| crystal | space group | method | result |
|---|---|---|---|
| CaMg2Au2 | I4/mmm, No. 139 | HSE06 | lowest q = 0 optical phonon frequency ν_opt (minus sign if imaginary) 64.80 1/cm |
| RbLiMgO2 | C2/m, No. 12 | PBEsol | formation energy -1.95 eV/atom |